First-principles data

crystal & system & theory & remark & isotropic hyperfine coupling constant of ¹⁷⁷Hf [MHz] & ¹⁷⁷Hf dipolar HFC A_dip (A∥ = A_iso + 2A_dip) [MHz] \\
\hline
baddeleyite-type hafnia & defect pair of hafnium-site tungsten and hydrogen in an interstitial position, charge -1, spin 1, about C1 symmetry, nucleus: Hf with 7 O at 2.03 to 2.27 Å, 3.3 Å from the atom with the most spin & PBEsol on HSE06 geometries & hardly checked against measurements for such a metal; the isotropic part lacks core polarization & 13.5 & 0.39 \\